SbRhF6 [R-3] was studied in N12 (remark: doubtful), where its mean electron mass equals 0.93 m_e.
Within AK13, In3Ga2Sb5 [I-4m2] (remark: doubtful: the gap is so narrow that the bands may be inverted) is found to have a mean electron mass of 0.02 m_e.
Within r²SCAN, RbKBr2F2 [Cmcm] is found to have a mean electron mass of 1.23 m_e.
B4CO4 [I-4] was studied in SCAN, where its mean electron mass equals 0.54 m_e.
In5GaAs2P4 [C2] was studied in PBEsol, where its mean electron mass equals 0.03 m_e.
Rb2TlPO4 [I-42m] was studied in r²SCAN, where its mean electron mass equals 1.88 m_e.
Within SOGGA, Cd7S4Se3 [Imm2] is found to have a mean electron mass of 0.08 m_e.
Within SCAN+rVV10, LiN3 [R-3m] is found to have a mean electron mass of 1.51 m_e.
CsNaTe [P-6m2] was studied in PBEsol, where its mean electron mass equals 0.23 m_e.
Within AK13, RbMg4Sb3 [R-3m] is found to have a mean electron mass of 0.39 m_e.
Within r²SCAN, BaLi2HfSe3S [Cm] is found to have a mean electron mass of 0.83 m_e.
Cs2LiSb [F-43m] was studied in PBEsol, where its mean electron mass equals 0.16 m_e.